| Formula | Space group | Case | Method | Remark | Result |
|---|---|---|---|---|---|
| Pca2₁ Hf0.5Zr0.5O2 | - | (011) film, -2% biaxial strain, one Hf16Zr16O64 SQS, lowest-barrier unconstrained switching path found, 32 f.u. | r2SCAN+rVV10 | - | V_TS per cation 32.90 Å³; calculated bandgap (at the transition state) 4.6 eV |
| 2D MoS2 (one layer) with added Cl at 8.6 nm⁻² | - | recoil ejection of MoCl5 from the surface, outward momentum normal to the surface imparted to the entire MoCl5 moiety, attached via 1 Mo–S bond with its Mo lying 1.66 Å beneath the topmost atom, 1.40 nm² simulation cell, 0 K | r2SCAN+rVV10 on r2SCAN geometries | not checked against measurements | rigid separation energy of neutral MoCl5 from the surface (no atoms relaxed) 2.41 eV |
| Si–Si bond cleavage by water in the Si cluster model SiH2(SiH3)-SiH3 in the aqueous phase | - | direct path (no adduct), 1 extra explicit water, pure water | ωB97M-V/SMD//B3LYP-D4 | this method missed its lab check | electronic energy of the reactant complex relative to the isolated reactants -14.3 kJ/mol; electronic energy of the transition state relative to the separated reactants (Si-O forms, Si-Si breaks and H transfer) 120.9 kJ/mol; electronic energy ΔE of the product complex referenced to the free reactants -76.7 kJ/mol |
| lithium interstitial in amorphous Hf41Si11N48 | - | largest-void insertion with ionic relaxation, mean of the per-site values | PBEsol on r2SCAN geometries | not checked against measurements; a learned potential made the glass | dissolution energy relative to bulk Li -0.62 eV |
| amorphous InGaZnO4 network | - | reaction In-O + NH3 → In-NH2 + H-O of one molecule with one In-O bond, at one representative 2.19 Å In–O bond, attacked In coordinated by 6 O, leaving O by 4 In at 108°, 112° and 139° to that bond | r2SCAN+rVV10 | not checked against measurements; a learned potential made the glass; the search is unsure in glasses with a metal | pre-reactive complex energy relative to the separated reactants (free molecule and empty glass) 1.10 eV |
| initially bare anatase TiO2(001), after adsorbing 7.0 HCl per nm² | - | removal of one surface atom as TiCl4(g), 1.28 nm² cell | r2SCAN+rVV10 | not checked against measurements; a rebuilt layer, which a real surface needn't reach; an upper bound; the starting surface has a lower form | E_rem, lowest value among the sites found, any ligands sourced from the surface 3.27 eV |
| bare Cu(111) | - | N atom (bonded to 2 C and Si) of intact adsorbed SiH2(NEt2)2, coverage 0.67 per nm² | r2SCAN on r2SCAN+rVV10 geometries | - | ground-state q_Bader(N) -1.56 e; q_Bader(N) with the core hole (hole charge included) -1.34 e; screening electrons gained by the adsorbate with the core hole (Bader count, which overstates charge transfer) 0.53 |
| antimony-doped ZnTe (F-43m) with a dopant concentration of 5.6×10²⁰ atoms/cm³ (3.12% of the tellurium replaced) | - | neutral dopants in a periodic supercell, lattice constants fixed at the undoped r2SCAN+rVV10 values, without SOC | TASK on r2SCAN geometries | not checked against measurements | impurity potential seen by holes 0.21 eV from E_V at a crystal momentum transfer of 0.52 Å⁻¹ (rms matrix element × V_cell) 130 eV Å³ |
| O interstitial in amorphous In-Ga-Zn-O (In:Ga:Zn = 1:1:2) | - | site average | HSE06 (relaxed in HSE06) | a learned potential made the glass; not checked against measurements; it may sooner change its charge at some sites; a lower hop is often missed | lowest single-hop barrier (charge -2, the spare oxide ion moves on) 0.90 eV |
| amorphous In-Ga-Zn oxide (In:Ga:Zn = 1:3:6) | - | O atom (bonded to 1 In and 3 Zn; 2.85 Å from the defect) at an O vacancy with one H 3.7 Å away (charge -1; as H on metal; the missing O was bonded to 1 Ga and 3 Zn; the metals nearest to the vacant site are Ga at 1.3 Å, Ga at 1.7 Å, Zn at 2.3 Å, Zn at 3.3 Å and Zn at 3.4 Å) | r2SCAN meta-GGA | not checked against measurements; a learned potential made the glass; metals trap two of the electrons, and in HSE06 such forms are almost never as stable as charge +1; without the cell's charged background, about 0.2 eV higher per unit of positive charge; with the core hole its sign may differ | initial-state ΔBE(O 1s) vs. the O mean in the defect-free film -0.47 eV; O 1s BE shift (initial state only, same atom, defective minus pristine) 0.11 eV |
| Si(NH2)2(OH)-NHSiH3 + H3PO4 reaction in water (Si–N bond breaking, silicon nitride cluster model) | - | with 3 extra explicit water molecules and 1 M etchant, via an associative route | ωB97M-V/C-PCM//B3LYP-D4 | this method missed its lab check; probably overstates the barrier, as another protonated group would leave first; ωB97M-V's Si-N barriers are far below those from measured etch rates | maximum Gibbs energy rise from the reactants or any minimum to a later transition state at 25 °C 65.2 kJ/mol; log₁₀(k_TST/s⁻¹) per bond (25 °C, [etchant] = 1 M) 1.4 |
| gas-phase reaction SiH2I2 + HN(CH3)2 → SiH2IN(CH3)2 + HI | - | - | PW6B95-D3(BJ)//ωB97X-D3(BJ) | - | enthalpy change from reactants to products at 298 K 8.9 kJ/mol |
| β-Si3N4 | P63/m | Ag on Si's site, charge -1, spin 1, about Cs symmetry, nucleus: N with 2 Si at 1.64 to 1.66 Å and 1 Ag at 2.02 Å, 2.02 Å from the atom with the most spin, mean of 2 alike | r2SCAN on HSE06 geometries | in a test radical the isotropic part was over 25% off the all-electron value | ¹⁴N Fermi contact hyperfine constant 7.56 MHz; ¹⁴N anisotropic hyperfine constant b (A∥ = a + 2b) 2.60 MHz |
| hydroxylated monoclinic HfO2(-111), with 2.3 terminal OH and 2.3 bridging OH per nm² | - | ordered monolayer of the aminosilane C12H29NSi (O-H* + R-SiMe2(NMe2) → O-SiMe2R* + HNMe2, R = octyl), 2.29 molecules per nm², 1 per cell | BEEF-vdW on rev-vdW-DF2 geometries | this kind of calculation missed its lab check; such changes were mostly too negative | change in work function after coating, taken as the vacuum-level step with band bending neglected -0.33 eV |
| 6-cation-layer free-standing (10-10) slab of hexagonal wurtzite AlN (P63mc) | - | 3x2 cell, bare film, La-doped at 1 Al sites, cell area 92 Å², dopants in the central layers | r2SCAN+rVV10 | not checked against measurements | solution energy (taking up rock-salt LaN and giving off wurtzite AlN) 3.036 eV per La; absolute change in vacuum-level offset upon doping 0.11 eV |
| HCO(ads) → CH(ads) + O(ads) on Al-terminated D023-ZrAl3(110) | - | - | optB88-vdW//rev-vdW-DF2 | the same calculation in rev-vdW-DF2 missed its lab check | activation energy from the adsorbed reactant 0.24 eV |